Computed values

Compound  Symmetry  Method  Formation energy [eV/atom]
tetragonal FrRb2Au3  P4/mmm  r2SCAN meta-GGA  -0.30
tetragonal FeRh12Pt3  P4/mmm  r2SCAN meta-GGA  -0.04
triclinic C8H20AgBiI5N  P-1  r2SCAN+rVV10  -0.24
cubic Li6MnBr8  Fm-3m  r2SCAN+U  -1.64